With DFT-r2SCAN, we obtain for tetragonal Pd3Ni3GeSi5 (P4mm, #99) a formation energy of -0.36 eV/atom.

Calculations on trigonal Ba3OS2 (P-3m1, #164) (P3m1-type order, 17% pairs of dissimilar atoms) with SevenNet-l3i5 (machine-learned potential) yield an elastic Debye temperature of 231.3 K.